GGA-PBEsol gives the (11-20) facet of In4AlAs3Sb2 (space group R3m, no. 160) (thickness t = 6.5 Å) an electron affinity of 4.62 eV. r2SCAN+rVV10 predicts that the (11-20) facet of ordered Hg0.25Zn0.75S (space group P3m1, no. 156) (thickness t = 5.8 Å) has an electron affinity of 3.89 eV. GGA-PBEsol gives the point defect Pb(Al) in a sheet of AlCl3 (1 out of 8) an electron affinity of 6.59 eV. GGA-PBEsol predicts that the (010) facet of Mg2CdSe3 (space group Cc, no. 9) (thickness t = 12.7 Å) has an electron affinity of 4.07 eV. GGA-PBEsol predicts that the (110) surface of Ga2AlN3 (space group C2221) (12.7 Å film) has an electron affinity of 5.59 eV. r²SCAN predicts that the (11-20) facet of HgSnS (space group P3m1, no. 156) (thickness t = 9.9 Å) has an electron affinity of 3.66 eV. GGA-PBEsol predicts that the (100) facet of K2HgGeSe4 (space group I-42m, no. 121) (thickness t = 11.9 Å) has an electron affinity of 3.91 eV. GGA-PBEsol predicts that the (010) facet of Pb4O2SBr2 (space group C2/m, no. 12) (thickness t = 8.1 Å) has an electron affinity of 3.09 eV. LDA gives a sheet of ZrS2I2 (space group C2/m) (2 layers) an electron affinity of 4.73 eV. HSE12 predicts that the (100) facet of In2AlAs3 (space group C2, no. 5) (thickness t = 6.3 Å) has an electron affinity of 4.46 eV. LDA predicts that the (001) surface of AlSiP3 (space group Pnma) (9.1 Å film) has an electron affinity of 5.10 eV. r²SCAN gives the (11-20) facet of HoTlS2 (space group R-3m, no. 166) (thickness t = 4.0 Å) (remark: not the ground state) an electron affinity of 4.14 eV. vdW-DF3-opt1 gives a two-dimensional structure of ZrS2 (space group R-3m, no. 166) (1-layer) an electron affinity of 5.49 eV. rSCAN predicts that a sheet of Ge2AlTaO6 has an electron affinity of 3.02 eV. HSEsol predicts that the (100) facet of CaMnF6 (space group C2/m, no. 12) (thickness t = 11.7 Å) has an electron affinity of 5.59 eV. r²SCAN predicts that the (100) facet of FrAuSe (space group Cmcm, no. 63) (thickness t = 3.6 Å) has an electron affinity of 2.02 eV. LDA predicts that a two-dimensional structure of Y2GeCl2 (space group P-3m1, no. 164) (1-layer) has an electron affinity of 4.64 eV. r²SCAN gives the (110) facet of Mg2Nb2O7 (space group C2/m, no. 12) (thickness t = 15.5 Å) an electron affinity of 4.13 eV. LDA gives the (010) surface of Ag3BrI2 (space group Imm2) (20.2 Å film) an electron affinity of 4.63 eV. HSE gives the (001) facet of CaMgGe (space group Pnma, no. 62) (thickness t = 12.4 Å) an electron affinity of 2.35 eV. HISS gives the (100) surface of RbLiZnO2 (space group I-4m2) (3.5 Å film) an electron affinity of 1.56 eV. LDA gives the (001) facet of ordered LiTe0.5S1.5 (space group P21/c, no. 14) (thickness t = 3.8 Å) an electron affinity of 4.10 eV. MS1 predicts that the (10-10) facet of Rb2LiCrBr6 (space group P-3m1, no. 164) (thickness t = 6.3 Å) has an electron affinity of 3.32 eV. r2SCAN+D3(BJ) gives the (11-20) facet of Sr2AgO2Br (space group R-3m, no. 166) (thickness t = 8.0 Å) an electron affinity of 1.43 eV.